We ran SevenNet-0+D3(BJ) (machine-learned potential) on Sb4SeTe5 (space group P1, #1) (+1% biaxial strain parallel to (010)) and found that its strain energy is 0.752 meV/atom and its ⟨σ_∥⟩ (tension positive) is 0.375 GPa.